formula  space group  method  ΔE relative to P4mm [meV/atom]
MgZnO2  R-3m  rigid-ion Morse (force field)  -1.51